{"formula": "Cd2CaSb2", "sg": "P-3m1, No. 164", "xc": "r2SCAN+rVV10", "εs": 21.9}
{"formula": "La2UO6", "sg": "P-3m1", "xc": "r2SCAN", "εs": 21.5}
{"formula": "W2LuTlO8", "sg": "P-3m1, No. 164", "xc": "r2SCAN", "εs": 10.9}
{"formula": "Ga2PbSiS6", "sg": "P1, No. 1", "xc": "r2SCAN+rVV10", "εs": 14.3}
{"formula": "SnGe2S3", "sg": "P3m1, No. 156", "xc": "r2SCAN", "εs": 10.0}
{"formula": "Sr3As10P4", "sg": "P21/c, No. 14", "xc": "r2SCAN+rVV10", "εs": 14.5}
{"formula": "CaBa2Br6", "sg": "Immm, No. 71", "xc": "r2SCAN", "εs": 11.3}
{"formula": "AgCa2LaS4", "sg": "Cmmm", "xc": "r2SCAN", "εs": 25.7}
{"formula": "Zr2VO9P", "sg": "Aem2, No. 39", "xc": "r2SCAN", "εs": 13.0}
{"formula": "ScCl2F", "sg": "Immm, No. 71", "xc": "r2SCAN", "εs": 7.5}
{"formula": "AuAgS", "sg": "Cmcm, No. 63", "xc": "r2SCAN", "εs": 19.1}
{"formula": "ZrFeTe", "sg": "F-43m, No. 216", "xc": "r2SCAN", "εs": 34.0}
{"formula": "V2ZrO7", "sg": "R-3m, No. 166", "xc": "r2SCAN", "εs": 14.0, "experiment": "V2ZrO7 (Pa-3): static permittivity 15.8 (ceramic, 298 K, above 10 MHz, ionic relaxation and grain-boundary polarisation frozen out, some porosity)"}
{"formula": "OsRuGe3", "sg": "Pnc2, No. 30", "xc": "r2SCAN+rVV10", "εs": 64.2}
{"formula": "BiRbO2", "sg": "C2/c, No. 15", "xc": "HSE06", "εs": 12.0}
{"formula": "InSiTe3", "sg": "P-31m, No. 162", "xc": "r2SCAN+rVV10", "εs": 17.1}
{"formula": "Ti3ThNa2O9", "sg": "P21/c, No. 14", "xc": "r2SCAN", "εs": 269.4}
{"formula": "Sr2NCl", "sg": "R-3m, No. 166", "xc": "r2SCAN", "εs": 13.7}
{"formula": "BiSbTeS2", "sg": "R-3m, No. 166", "xc": "r2SCAN+rVV10", "εs": 74.3}
{"formula": "alpha-CaF2", "xc": "HSE06", "εs": 7.7, "experiment": "static permittivity 6.61 (fluorite, at radio frequency)"}
{"formula": "Bi2TeS2", "sg": "R3m, No. 160", "xc": "r2SCAN", "εs": 66.7}
{"formula": "OsRuGe2Si", "sg": "Pbcn, No. 60", "xc": "r2SCAN+rVV10", "εs": 56.3}
{"formula": "double perovskite NbScBa2O6", "xc": "r2SCAN", "εs": 47.7, "experiment": "NbScBa2O6 (phase not stated): static permittivity 35.7 (ceramic, microwave)"}
{"formula": "AuTlCl4", "sg": "C2/m, No. 12", "xc": "r2SCAN+rVV10", "εs": 7.8}
{"formula": "α-Mg2P2O7", "sg": "P21/c, No. 14", "xc": "r2SCAN", "εs": 6.5, "experiment": "static permittivity 6.1 (α, ceramic, microwave frequency)"}
{"formula": "MgB2O4", "sg": "Pbcn", "xc": "HSE06", "εs": 6.0}
{"formula": "LaCsF4", "sg": "P4/mmm, No. 123", "xc": "r2SCAN", "εs": 8.2}
{"formula": "KScMo2O8", "sg": "P-3m1", "xc": "r2SCAN", "εs": 8.3}
{"formula": "K3Bi2P3O12", "sg": "C2/c, No. 15", "xc": "r2SCAN", "εs": 14.2}
{"formula": "post-perovskite MgNaF3", "xc": "r2SCAN", "εs": 6.0}
{"formula": "ZnBa2As2", "sg": "Ibam, No. 72", "xc": "r2SCAN+rVV10", "εs": 19.8}
{"formula": "LuNa3F6", "sg": "P21/c, No. 14", "xc": "r2SCAN", "εs": 7.0}